First-principles data

Calculations on Cr2NiPbO8 (P-3m1, no. 164) with r²SCAN+U yield an average Pb Bader charge of 1.60 e, an average Ni Bader charge of 1.49 e, an average Cr Bader charge of 2.21 e and an average O Bader charge of -0.94 e. Calculations on Hf4GaAl (P4/mcc) with r2SCAN meta-GGA yield an average Hf Bader charge of 0.72 e, an average Ga Bader charge of -1.56 e and an average Al Bader charge of -1.31 e. Calculations on PdK2ICl3 (Amm2, no. 38) with r²SCAN+rVV10 yield an average K Bader charge of 0.86 e, an average Pd Bader charge of 0.49 e, an average I Bader charge of -0.35 e and an average Cl Bader charge of -0.62 e. With r2SCAN meta-GGA, we obtain for GaRu3La3 (Cmcm, no. 63) an average La Bader charge of 1.22 e, an average Ru Bader charge of -1.17 e and an average Ga Bader charge of -0.13 e. Calculations on AgAuIn2Se4 (I-42m) with r²SCAN+rVV10 yield an average Ag Bader charge of 0.32 e, an average Au Bader charge of 0.03 e, an average In Bader charge of 1.13 e and an average Se Bader charge of -0.65 e. Calculations on ZrNp2Cs2Se6 (C2/m, no. 12) with r²SCAN+rVV10 yield an average Cs Bader charge of 0.80 e, an average Np Bader charge of 1.79 e, an average Zr Bader charge of 2.05 e and an average Se Bader charge of -1.21 e. With r²SCAN+rVV10, we obtain for C8H7NdO9 (P-1, no. 2) an average Nd Bader charge of 2.38 e, an average H Bader charge of 0.33 e, an average C Bader charge of 0.86 e and an average O Bader charge of -1.28 e. Calculations on In5PdSr (P4/mmm, no. 123) with r2SCAN meta-GGA yield an average Sr Bader charge of 1.23 e, an average Pd Bader charge of -0.89 e and an average In Bader charge of -0.07 e. With r²SCAN+rVV10, we obtain for C11H12O6 (P-1, no. 2) an average C Bader charge of 0.48 e, an average H Bader charge of 0.17 e and an average O Bader charge of -1.21 e. Calculations on Ba3Ge2 (P4/mbm, no. 127) with r2SCAN meta-GGA yield an average Ba Bader charge of 0.96 e and an average Ge Bader charge of -1.43 e. Calculations on NaMn3C4O12 (R32, no. 155) with r²SCAN+U yield an average Na Bader charge of 0.91 e, an average Mn Bader charge of 1.72 e, an average C Bader charge of 2.39 e and an average O Bader charge of -1.30 e. With r2SCAN meta-GGA, we obtain for thallium(I) orthoborate (P63/m, no. 176) an average Tl Bader charge of 0.68 e, an average B Bader charge of 2.39 e and an average O Bader charge of -1.48 e. With r2SCAN meta-GGA, we obtain for Ga4InPt (P21/m, no. 11) an average Pt Bader charge of -1.37 e, an average In Bader charge of 0.51 e and an average Ga Bader charge of 0.22 e. With r2SCAN meta-GGA, we obtain for Sn3Au6Ba2 (P-62m, no. 189) an average Ba Bader charge of 1.38 e, an average Au Bader charge of -0.69 e and an average Sn Bader charge of 0.47 e. Calculations on NpAgCsSe3 (Cmcm, no. 63) with r²SCAN+rVV10 yield an average Cs Bader charge of 0.80 e, an average Ag Bader charge of 0.18 e, an average Np Bader charge of 1.89 e and an average Se Bader charge of -0.95 e. With r2SCAN meta-GGA, we obtain for Ga4Co4Ca3 (I-43m, no. 217) an average Ca Bader charge of 1.36 e, an average Co Bader charge of -0.46 e and an average Ga Bader charge of -0.55 e. With r2SCAN meta-GGA, we obtain for InIr2La6 (C2/m, no. 12) an average La Bader charge of 0.93 e, an average Ir Bader charge of -1.90 e and an average In Bader charge of -1.77 e. With r2SCAN meta-GGA, we obtain for Sn2PdSc6 (P-62m, no. 189) an average Sc Bader charge of 1.31 e, an average Pd Bader charge of -3.23 e and an average Sn Bader charge of -2.31 e. With r2SCAN meta-GGA, we obtain for PtIr2Nb3 (P4/mmm, no. 123) an average Nb Bader charge of 1.19 e, an average Ir Bader charge of -1.22 e and an average Pt Bader charge of -1.12 e. With r²SCAN+rVV10, we obtain for C14H24Cl12MnN8Nb6 (Fm-3m, no. 225) an average Mn Bader charge of 1.62 e, an average Nb Bader charge of 1.39 e, an average C Bader charge of 0.45 e, an average N Bader charge of -1.35 e, an average H Bader charge of 0.08 e and an average Cl Bader charge of -0.62 e. With r²SCAN+rVV10, we obtain for ZnBa2Sb2 (Cmc21, no. 36) an average Ba Bader charge of 1.28 e, an average Zn Bader charge of 0.19 e and an average Sb Bader charge of -1.37 e. Calculations on Pd5Pt6Ag (Immm) with r2SCAN meta-GGA yield an average Pd Bader charge of 0.13 e, an average Pt Bader charge of -0.15 e and an average Ag Bader charge of 0.27 e. Calculations on C17H18O3S (P-1, no. 2) with r²SCAN+rVV10 yield an average C Bader charge of 0.04 e, an average H Bader charge of 0.10 e, an average O Bader charge of -1.22 e and an average S Bader charge of 1.32 e. Calculations on InAu3Y2 (Fmmm, no. 69) with r2SCAN meta-GGA yield an average Y Bader charge of 1.76 e, an average Au Bader charge of -1.13 e and an average In Bader charge of -0.12 e.